Ag2PbTe3 [#44] by r2SCAN+SOC => theoretical band gap 0.00 eV
Al3InP3As [Pmm2] by DFT (r2SCAN) => volume 22.3 Å³/atom
AlTe [#225] by DFT (r2SCAN) => volume 24.9 Å³/atom
Hf4PtS6Se4 [#156] by r2SCAN+D3(BJ)-ATM => energy of formation -1.50 eV/atom
IrNiCuAl3 [P4mm] by r2SCAN+rVV10 => density of states within about 0.2 eV of the Fermi level 0.206 states/eV per atom, Drude plasma energy (mean over directions) 4.543 eV, Drude plasma energy (in the basal plane) 5.073 eV, Drude plasma energy (along c) 3.234 eV, resistivity times mean free path, ρλ (mean over directions) 18.25 10⁻¹⁶ Ω m², resistivity times mean free path, ρλ (in the basal plane) 14.86 10⁻¹⁶ Ω m²
ZrTiN2 [P4/mmm] by PET-OMat-S (machine-learned potential) => volume 11.0 Å³/atom
Ga2AlN3 [#119], -0.8% [110] uniaxial strain by DFT (r2SCAN) => lattice constant a 3.147 Å, lattice constant c 13.39 Å, density 5.218 g/cm³, mean distance to the nearest neighbour 1.919 Å, shortest distance from N to its first shell of neighbours 1.893 Å, longest distance from N to its first shell of neighbours 1.951 Å
LaFe2Ge2 [#139], +1.6% [100] uniaxial strain by hybrid DFT (HSE06) => density of states within about 0.2 eV of the Fermi level 0.323 states/eV per atom, energy relative to the unstrained cell 3.073 meV/atom, uniaxial stress, positive in tension 3.645 GPa